{"formula": "SiMe3Cl adsorbed on α-quartz SiO2(0001) with 9.7 geminal silanols per nm²", "case": "adsorbed as the whole molecule, 0.70 per square nanometre", "xc": "CCSD(T)-corrected RPA+rSE//r2SCAN+rVV10", "remark": "not checked against measurements", "energy of adsorption, negative when adsorption is favorable [eV]": -0.31}